DFT results

tetragonal MoB (space group I41/amd)
functional: rev-vdW-DF2
remark: not checked against measurements
harmonic free energy of formation at 200 °C: -0.516 eV/atom
harmonic free energy of formation at 300 °C: -0.516 eV/atom
harmonic free energy of formation at 400 °C: -0.517 eV/atom